Simulation summary

Task: estimate the PBE result for GaMo₄Te₈ (space group #216) (-1% biaxial strain parallel to (001)).
Answer: volume 25.1 Å³/atom

Q: What does SevenNet-l3i5 (machine-learned potential) give for Cd₆S₅Te (space group #156)?
A: The shear modulus (Hill average) is 14.69 GPa, the Young's modulus (Hill average) is 40.10 GPa, the elastic constant C11 is 69.77 GPa, the elastic constant C12 is 42.08 GPa, the elastic constant C13 is 35.72 GPa and the elastic constant C33 is 78.55 GPa.